First-principles data

With r²SCAN+U, we obtain for BaLa2Cr2TiO9 (space group P-3m1) an average volume per atom of 12.0 Å³ per atom.

Calculations on NaCaBiF6 (space group P3) with r2SCAN yield a net magnetization of 0.00 μ_B/atom.